Calculations on a W_{i} center in GaAs (charge +3, spin 3/2, about Td symmetry, nucleus: As with 4 Ga at 2.51 to 2.53 Å and 1 W at 2.81 Å, 2.81 Å from the atom with the most spin, mean of 6 alike) with DD-PBE0 on HSE06 geometries yield an arsenic-75 quadrupolar coupling constant C_Q of -44.6 MHz and a local spin population from Voronoi analysis of 0.086 electrons.